Simulation summary

compound & symmetry & case & theory & result \\
\hline
Ti₂Ni₄ZnAl & #164 & - & r2SCAN meta-GGA & mean density of states in a window of roughly ±0.2 eV centred on EF 0.758 states/eV per atom \\
Nb₄Al & #69 & - & r2SCAN+rVV10 & mean density of states in a window of roughly ±0.2 eV centred on EF 0.904 states/eV per atom \\
Ti3TaTl2C2 & P3m1 & at 1.5 GPa & MS0 & mean density of states in a window of roughly ±0.2 eV centred on EF 0.356 states/eV per atom \\
Fe₄CoNi₃ & #123 & - & HSE06 hybrid DFT & mean density of states in a window of roughly ±0.2 eV centred on EF 0.503 states/eV per atom; spin polarization near EF -63.13 %; largest atomic spin magnetic moment 3.272 μ_B \\